{"compound": "nickel antimonide (Ni5Sb2)", "space_group": "C2/m, no. 12", "method": "r²SCAN", "formation energy [eV/atom]": -0.12, "measured": "Ni5Sb2 (β'): formation enthalpy = -153 kJ/mol"}
{"compound": "barium zinc oxysulfide", "space_group": "Cmcm, no. 63", "method": "r²SCAN", "formation energy [eV/atom]": -2.05}
{"compound": "gallium bismuth arsenide (Ga8BiAs7)", "space_group": "F-43m, no. 216", "method": "r²SCAN+rVV10", "formation energy [eV/atom]": -0.35}
{"compound": "La2Ge2Si", "space_group": "Cmcm, no. 63", "method": "r²SCAN", "formation energy [eV/atom]": -0.80}